Computed values

Calculations on interstitial Te in zinc-blende CdTe (F-43m) (charge 0, atom: Te with 1 Te at 2.75 Å and 2 Cd at 2.77 to 2.87 Å, part of the defect) with HSE06 ΔSCF on r2SCAN geometries (remark: such values missed their lab check, which had only other elements) yield a Te 3d binding energy shift with respect to the pristine bulk of -0.21 eV.